According to r2SCAN+rVV10, the etch step (*Si)GeCl3 → *SiCl + GeCl2(g) (GeCl2 leaving; once the site has reacted with 2 HCl) on Si0.5Ge0.5(100)-(2×1), with one Cl on each dimer atom (at the Ge that starts bonded to Cl at 2.15, Cl at 2.15, Cl at 2.15 and Si at 2.43 Å, whose 2.15 Å bond breaks, whose 2.43 Å bond breaks, 1.22 nm² cell) (remark: includes the strain of a crowded layer; may include the relief of strain in an etched pit; one random arrangement of the alloy) has a new Si-Cl bond length in the product of 2.08 Å.